DFT results

Formula	System	Functional	Remark	Result
single C atom inserted into amorphous Ru₃₇Ta₃₇N₂₆	in one cell, at the highest saddle of the easiest endless path, with nearby atoms Ru 1.85, Ru 1.87, Ta 2.30, Ta 2.50, Ta 2.51 Å away, without zero-point energy	DFT (r2SCAN)	not checked against measurements; a cell of the glass isn't fully settled; the settled glass's own saddles weren't calculated, which makes the barrier unsure; for H in metallic glasses such barriers are mostly above the measured ones; a learned potential made the glass	solution energy plus diffusion barrier per atom, from diamond 1.65 eV; energy barrier to diffusion E_diff 2.17 eV
an extra F atom in amorphous Ru70Ta30	in one cell, at the highest saddle of the easiest endless path, with nearby atoms Ru 2.10, Ru 2.19, Ru 2.40, Ta 2.45, Ta 2.46, Ru 2.54 Å away, without zero-point energy	DFT (r2SCAN)	not checked against measurements; for H in metallic glasses such barriers are mostly above the measured ones; a learned potential made the glass	permeation activation energy EP per atom with respect to F₂ gas 0.02 eV